crystal, space group, system, functional, remark, result
bare RuAl(110) surface, -, "C atom (bonded to N and 2 C; C-N 1.35 Å, C-C 1.41 to 1.43 Å) of intact adsorbed benzotriazole, surface concentration Γ = 1.00 nm⁻²", r²SCAN on r²SCAN+rVV10 geometries, -, Bader atomic charge q(C) in the electronic ground state 0.35 e; Bader charge of C with the core hole (hole charge included) -0.80 e; extra electrons in the adsorbate's Bader volumes with the core hole relative to the ground state (overestimate of charge transfer) 0.85
alpha-quartz SiO2, P3221, "vacancy of O next to a vacancy of Si, charge -1, spin 1/2, about C1 symmetry, nucleus: Si with 4 O at 1.59 to 1.65 Å, 1.59 Å from the atom with the most spin", r²SCAN on HSE06 geometries, -, Voronoi spin population of the atom 0.006 electrons
aqueous-phase scission of the germanium–silicon bond in GeHF2-SiH3 (a molecular model for SiGe) by the OH⁻ ion, -, "3 additional explicit water molecules, 1 M etchant, associative mechanism", PBE0-D3(BJ)/SMD//B3LYP-D4, "this method missed its lab check; rough, as its top isn't a saddle; ωB97M-V's barriers for Ge and SiGe are far above those from measured etch rates", maximum Gibbs energy rise from the reactants or any minimum to a later transition state at 25 °C 125.7 kJ/mol; log10 of the per-bond transition state theory rate in s⁻¹ at 25 °C in 1 M etchant -9.2
cleavage of the B(NH2)2–NH2 bond in gas-phase B(NH2)3, -, -, CCSD(T)//ωB97X-D3(BJ), not checked against measurements, D_0 5.33 eV
melt-quenched amorphous InGaZnO4 (quench rate 270 K/ps), -, "O atom (bonded to 1 In and 2 Ga at 1.84 to 2.18 Å), no defects, quench #4", r²SCAN with semicore states, such values missed their lab check; a learned potential made the glass, C_Q(¹⁷O) 5.95 MHz
"loss of one H atom from adsorbed CH3CH(CH3)NCHCNC(CH2)CH2 to the Ni(111) surface, leaving CH3CH(CH2)NCHCNC(CH2)CH2* and H*", -, -, harmonic transition-state theory on optB88-vdW//rev-vdW-DF2, the same calculation in rev-vdW-DF2 missed its lab check on barriers, "log10(kf/s⁻¹) at 200 °C 4.7; log10(kf/s⁻¹) at 300 °C 6.1; log10(kf/s⁻¹) at 400 °C 7.1; log10(k_rev/s⁻¹) at 300 °C, per site at unit coverages 7.7"
polar o-ZrO2 with 3.12% of the cations replaced by Be and 1.56% of the O sites left vacant as compensation, -, "(111) film, -2% biaxial strain, Zr31BeO63 SQS cell, single domain, axis 1 = long axis, axis 3 ∥ P (fluorite reference)", DFT (PBEsol), not checked against measurements, elastic constant C11 377 GPa; elastic constant C22 363 GPa; elastic constant C33 329 GPa; elastic constant C23 123 GPa; elastic constant C13 127 GPa; elastic constant C12 165 GPa
3C-SiC, F-43m, "Pt on C's site, neutral", PBEsol (partly with r²SCAN force constants) + T-matrix and Boltzmann transport, "the same calculation in r2SCAN missed its lab check; rough, as it's largely extrapolated to long waves; from a small supercell, whose images affect the defect strongly", κ_lat(300 K) at a defect concentration of 1×10²¹ cm⁻³ 34.6 W/(m·K)
polar orthorhombic (Pca21) ZrO2 with Gd on 6.25% of the cation sites and compensating vacancies on 1.56% of the O sites, -, "clamped to the polar phase's (111) plane at -1% biaxial strain, in its own lowest orientation, one quasi-random Zr30Gd2O63 cell", HSE06 on r²SCAN+rVV10 geometries, not checked against measurements; 4f levels left out, calculated bandgap energy (counting any defect levels) 5.06 eV
aqueous cleavage of the Sn-O bond of Sn(OH)3-OSi(OH)3 (a cluster model of a silicate of Sn) by water, -, "hydrolyzed in pure water, 3 more waters included explicitly", r²SCAN-D4/SMD//B3LYP-D4, "this method missed its lab check; includes the metal's uptake of water; the metal may hold too few waters; forms with a further bridge, which can be much lower, were left out", ΔGRC relative to isolated reactants (T = 25 °C) -54.3 kJ/mol; free energy of the product complex with respect to the isolated reactants at 25 °C -29.2 kJ/mol
"wz-GaN:Ca,Ta with 16.7% Ca and 8.33% Ta as percentages of all cation sites", -, "fully relaxed, single Ga36Ca8Ta4N48 SQS, single domain", DFT-LDA, the same calculation in r2SCAN+rVV10 missed its lab check, "33 component of the piezoelectric strain tensor d 7.5 pm/V; 31 component of the piezoelectric strain tensor d -3.3 pm/V; 15 component of the piezoelectric strain tensor d -5.1 pm/V; clamped-film piezoelectric coefficient d33,f along c 4.60 pm/V"
"β-Si3N4(0001) (6.0 NH2/nm², 6.0 NH/nm²)", -, "surface N atom (bonded to 2 H and Si, and to Zr of the adsorbate; 0.1 Å above the adsorbate-free surface's top heavy atom) beside the adsorbed product of the step N-Zr(NMe2)3* + NH3 → N-Zr(NH2)(NMe2)2* + HNMe2 (earlier: Zr(NMe2)4 binds at N-H and loses NMe2 as HNMe2), surface concentration Γ = 0.67 nm⁻²", PBEsol ΔSCF on r²SCAN+rVV10 geometries, "its lab check passed, but had no case like this; the product may have lower forms", "N 1s core ionization energy (relative to the vacuum level of the surface with no adsorbate, calibrated using one experimental peak) 402.52 eV; N 1s CLS relative to the substrate component 1.97 eV"
Si(111) with one H on each top Si atom, -, "etch step (*Si)3SiH + Cl2(g) → (*Si)3SiCl + HCl(g) (Cl2 replacing H), lateral cell area of 1.15 nm²", r²SCAN+rVV10, -, new Si–Cl bond length in the product 2.09 Å
"I⁻ formation from gaseous NH2I by electron-induced ion-pair dissociation, leaving NH2⁺", -, -, ωB97M-V//ωB97X-D3(BJ), not checked against measurements, 0 K thermochemical threshold energy 9.94 eV
GaN in the P63mc structure containing 6.1×10²⁰ oxygen impurities per cubic centimeter on 1.39% of the nitrogen lattice positions, -, "neutral dopants arranged periodically, cell fixed to the undoped r2SCAN cell", DFT (r2SCAN), the same calculation in HSE06 missed its lab check, "SOC-induced change in the optical effective mass (undoped host, rigid-band approximation, same electron concentration) 0.0 %"
elementary step AlI3* + RhCl3* → AlClI3* + RhCl2* on Al/Rh-terminated RhAl(110), -, -, RPBE//rev-vdW-DF2, this method puts whole depositions too far uphill, reaction energy with each species adsorbed separately -0.79 eV